First-principles data

Formula, Symmetry, Functional, ΔH_mix relative to VRu (Pm-3m) and TiRu (Pm-3m) [meV atom⁻¹]
Ru2TiV, No. 225, LAK, 18.30